PET-OMAD-S+D3(BJ) (machine-learned potential) run on ZrTiO4 (zirconium titanium oxide) (Cmmm) finished: V/N = 11.3 Å3/atom
DFT (r2SCAN) run on LiCaSb (lithium calcium antimonide) (P4/nmm), (001) biaxial strain, ε = +3% finished: V/N = 25.8 Å3/atom